Computed values

Task: estimate the ωB97M-V//r²SCAN+rVV10 result for the reaction O-H* + Ru(acac)2(CO)2 → O-Ru(acac)(CO)2* + Hacac (Ru(acac)2(CO)2 = bis(acetylacetonato)dicarbonylruthenium) at a full inhibitor layer of (dimethylamino)trimethylsilane (bound by SiMe3(NMe2) + H* → SiC3H9* + C2H7N; 0.7 per nm²) on methylated amorphous SiO2 with 2.8 Si-CH3/nm² and 1.4 OH/nm² (model of SiOCH) (lateral cell area: 1.45 nm²) (remark: not checked against measurements; from a constrained structure, not a true saddle; one patch of a glass that a learned potential made; the slab may have a lower form; the top may be a constrained point on the way into the layer).
Answer: transition-state energy relative to the separated reactants 0.60 eV and change in transition-state energy on inhibition, inhibited minus uninhibited, most favourable site on each surface 0.41 eV

Q: What does r²SCAN+rVV10 give for the reaction [C8H17S]* + HfCl4 → Cl* + [C8H17S]HfCl3 at a full inhibitor layer of 1-octanethiol (bound by OctSH → C8H17S* + ½ H2; 5.7 per nm²) on clean Ru(0001) surface (lateral cell area: 1.57 nm²) (remark: not checked against measurements; the top may be a constrained point on the way into the layer)?
A: The transition-state energy relative to the separated reactants is 2.73 eV.

Task: estimate the r²SCAN+rVV10 result for the reaction [C4H9S]* + MoO2Cl2 → Cl* + [C4H9S]MoO2Cl at a full inhibitor layer of butanethiol (bound by BuSH → C4H9S* + ½ H2; 5.6 per nm²) on TiN(100) (clean surface) (lateral cell area: 1.78 nm²) (remark: not checked against measurements; from a constrained structure, not a true saddle; the reference layer relaxed to a lower form; the top may be a constrained point on the way into the layer).
Answer: transition-state energy relative to the separated reactants 1.09 eV

Task: estimate the transition-state theory on optB88-vdW//r²SCAN+rVV10 result for the reaction WF6 → WF5* + F* at a full inhibitor layer of aniline (bound by aniline → C6H6N* + ½ H2; 2.7 per nm²), less one molecule per cell, on clean W(110) surface (surface cell area 1.48 nm², p = 10 Pa) (remark: not checked against measurements; the product can fall back, so it assumes a further step that takes 1 s; with estimated vibrations).
Answer: log10 of the net turnover frequency in s⁻¹ at 250 °C, neglecting competing reactions 0.7, log10 of the net turnover frequency in s⁻¹ at 400 °C, neglecting competing reactions 0.8 and log10 of the net turnover frequency in s⁻¹ at 550 °C, neglecting competing reactions 0.8

Q: What does rev-vdW-DF2//r²SCAN+rVV10 give for trichloro(cyclopentadienyl)hafnium adsorbed on a full inhibitor layer of acetylacetone (enol) (bound by Hacac + OH* → C5H7O2* + H2O; 3.3 per nm²) on a-HfO2 with a surface OH coverage of 6.7 per nm² (lateral cell area: 1.19 nm²) (remark: not checked against measurements; one patch of a glass that a learned potential made)?
A: The non-dissociative adsorption energy (negative if bound) is -0.51 eV.

Task: estimate the transition-state theory on rev-vdW-DF2//r²SCAN+rVV10 result for the reaction N-H* + Ru(EtCp)(NC4H4) → N-Ru(NC4H4)* + EtCpH (Ru(EtCp)(NC4H4) = (ethylcyclopentadienyl)(pyrrolyl)ruthenium) on amorphous Si3N4 with 4.3 NH2 and 4.3 NH per nm² (1.16 nm² cell, gas at 10 Pa) (remark: this method missed its lab check on sticking probabilities; its edge-sharing tetrahedra may be unusually reactive; one patch of a glass that a learned potential made; the slab has a lower form).
Answer: log10 of the rate constant from the adsorbed state in s⁻¹ at 250 °C -4.1

Task: estimate the r²SCAN+rVV10 result for the reaction [C6H5O]* + HfCl4 → Cl* + [C6H5O]HfCl3 at a full inhibitor layer of phenol (bound by phenol → C6H5O* + ½ H2; 4.7 per nm²) on clean Cu(111) surface (lateral cell area: 1.48 nm²) (remark: not checked against measurements; a lower path may exist; from a constrained structure, not a true saddle; the top may be a constrained point on the way into the layer).
Answer: transition-state energy relative to the separated reactants 0.56 eV

Q: What does r²SCAN+rVV10 give for H2 adsorbed on a full inhibitor layer of (diethylamino)trimethylsilane (bound by SiMe3(NEt2) → C4H10N* + SiC3H9*; 1.3 per nm²) on clean Mo(110) surface (lateral cell area: 1.54 nm²)?
A: The closest H···Mo contact, H of the molecule to Mo of the surface is 1.87 Å, the maximum H–H bond extension Δr/r_0 in the molecule on adsorption is 15 % and the net QTAIM (Bader) charge of the adsorbed species is -0.14 e.